Calculated properties

[DD-RSH-CAM+SOC] rhombohedral Li₂AgBiCl₆ (space group R3): calculated lowest direct bandgap = 4.833 eV